First-principles data

| formula | case | method | remark | d(Hf–Br) [Å] | adsorbate–surface Hf–Cl bond length [Å] | z − z(top heavy atom of the adsorbate-free surface) [Å] |
|---|---|---|---|---|---|---|
| dimerized Si(100) (2×1) with a monolayer of Cl, one on each dimer atom | Hf atom (in Br3Hf; bonded to 3 Br, and to Cl of the surface) of reacted HfBr4 (split into Br3ClHf (with Cl from the slab, with no bond to the surface) and Br (on Si)), coverage 0.85 per nm² | r2SCAN+rVV10 | other products may be lower | 2.45 | 2.30 | 3.7 |